Computed values

Task: estimate the PBE+D3(BJ) result for ordered Hf₀.₅Zr₀.₅NbS₄ (P2/m).
Answer: average distance d_avg from Nb to the 6 nearest atoms 2.480 Å

Q: What does GGA-PBEsol give for NbVO₄ (Pmn2₁) (2/2 superlattice)?
A: The average distance d_avg from Nb to the 6 nearest atoms is 2.008 Å.